1. zinc-blende AgBr: r²SCAN largest harvesting figure e31,f²/ε 3.8 GPa